DFT results

rock-salt lutetium bismuthide, r2SCAN structure / DFT-HSE06 (remark: without dispersion, so weakly bound layers or chains may lie too far apart) / ρλ at constant λ: 80.1 ×10⁻¹⁶ Ω m²
amorphous oxide with a metal composition of In:Ga:Zn = 1:1:4, H atom (neighbours Zn at 1.57 Å (which has 3 O), In at 1.95 Å (4 O); nearest O at 2.34 and 2.54 Å) at an O vacancy holding one H (charge 0; as H on metal; the missing O was bonded to 2 In and 2 Zn; nearest metals In at 1.9 Å, In at 2.2 Å, Zn at 2.3 Å, Zn at 2.5 Å and In at 3.5 Å) / HSE06 on r2SCAN geometries (remark: a learned potential made the glass; it may ionize in a larger cell; this form is never the stable one in HSE06) / s-projected atomic spin population (PAW sphere): 0.001 electrons
bond-breaking step that turns adsorbed AlClI into adsorbed AlCl plus iodine adatom on Al/Ir-terminated IrAl(110) / rev-vdW-DF2 (remark: this method puts whole depositions too far uphill) / reaction energy for separately adsorbed reactants and products: -0.50 eV
Rh (space group Fm-3m), Al-C pair (Al on Rh's site and interstitial C), 108-site supercell, 2.17 Å apart, sharing 4 host neighbours, C beside 5 Rh / DFT-r2SCAN / relaxation volume difference ΔΩ_rel (pair minus sum of isolated defects): -0.2 Å³ / largest displacement among the host lattice atoms: 0.14 angstrom / Al Bader charge: 2.11 e / shortest aluminum-rhodium distance: 2.59 angstrom / off-center displacement of Al: 0.16 angstrom / C Bader charge: -0.82 e
adlayer of MeCp on Sc/Si-terminated ScSi(010) (axes c < a < b), 1.6 nm² cell / rev-vdW-DF2 (remark: not checked against measurements) / average formation energy per adsorbed species at 0.6 per square nanometre, relative to CH4 and H2 in the gas phase: 4.27 eV / average formation energy per adsorbed species at 1.3 per square nanometre, relative to CH4 and H2 in the gas phase: 4.26 eV / average formation energy per adsorbed species at 1.9 per square nanometre, relative to CH4 and H2 in the gas phase: 4.31 eV / average formation energy per adsorbed species at 2.5 per square nanometre, relative to CH4 and H2 in the gas phase: 4.40 eV / average formation energy per adsorbed species at 3.1 per square nanometre, relative to CH4 and H2 in the gas phase: 4.74 eV / average formation energy per adsorbed species at 4.4 per square nanometre, relative to CH4 and H2 in the gas phase: 5.29 eV
cluster of 3 Rh atoms on the bare (010) surface of α-MoO3, lowest flat-lying form / r2SCAN+rVV10 / minimum Rh–Rh distance within the cluster: 2.53 angstrom / minimum distance to surface O atoms: 1.94 angstrom / Σq_Bader over the cluster atoms: 1.41 e / ms of the cluster (Hirshfeld, net): 0.9 μB / E_adh, frozen free-cluster reference (positive = bound): 6.82 eV
the reaction CH2NH2* → CHNH2* + H* on N-terminated ε-TaN(10-11) / optB88-vdW//rev-vdW-DF2 (remark: not checked against measurements) / reaction energy for separately adsorbed reactants and products: -0.56 eV
vacancy-compensated Mg-doped Pca2₁ HfO2, Mg on 3.12% of cation sites and vacancies on 1.56% of O sites, clamped to the polar phase's (111) plane at +1% biaxial strain, in its own lowest orientation, one quasi-random Hf31MgO63 cell / DFT (LDA) (remark: not checked against measurements) / shortest lattice parameter of the pseudocubic cell: 5.000 angstrom / bpc (apc ≤ bpc ≤ cpc): 5.021 angstrom / largest of the three pseudocubic cell lengths: 5.198 angstrom
gaseous 2-dimethylaminoethanol (Hdmae), C atom (bonded to 2 H, N and C), isolated molecule / r2SCAN ΔSCF on r2SCAN+rVV10 geometries / C 1s core-electron binding energy (CEBE) relative to vacuum after calibration to a single measured line: 291.40 eV / C 1s binding energy shift relative to C bonded to 4 H in gas-phase CH4: 0.56 eV / initial-state part of BE(C 1s) − BE(1s of C bonded to 4 H in CH4 gas): 1.36 eV / final-state contribution to the C 1s core-level shift relative to C bonded to 4 H in gas-phase CH4: -0.80 eV
amorphous In-Ga oxide (In:Ga = 1:1), Ga atom (neighbours O at 1.87, 1.90, 1.94 and 1.99 Å; H at 1.69 Å; nearest metal In at 3.10 Å; 1.69 Å from the defect) at interstitial H (charge -1; as H on metal; nearest metals Ga at 1.7 Å, In at 2.0 Å, In at 2.7 Å, Ga at 3.0 Å and In at 3.6 Å) / HSE06 on r2SCAN geometries (remark: such values missed their lab check; a learned potential made the glass; usually not the lowest form at this charge) / C_Q(⁷¹Ga): 10.9 MHz / asymmetry parameter η of the electric field gradient tensor: 0.41
In-Ga-O in the amorphous phase (In:Ga at. ratio 1:5), O atom (neighbours Ga at 1.86 Å (which has 4 O), In at 2.12 Å (5 O), In at 2.28 Å (6 O), In at 2.56 Å (6 O); 2.75 Å from the defect) at an O vacancy (charge +1; the missing O was bonded to 2 In and 2 Ga; nearest metals Ga at 2.1 Å, In at 2.2 Å, In at 2.2 Å, Ga at 2.6 Å and Ga at 3.1 Å) / DFT-r2SCAN (remark: a learned potential made the glass; this form is never the stable one in HSE06) / s-projected atomic spin population (PAW sphere): 0.009 electrons / p spin population ρp inside the atom's PAW sphere: 0.041 electrons
gas-phase dissociative electron attachment e⁻ + SiMe3(iBu) → SiMe3 + iBu⁻ / r2SCAN-D4//ωB97X-D3(BJ) (remark: not checked against measurements) / thermochemical threshold at 0 K: 3.52 eV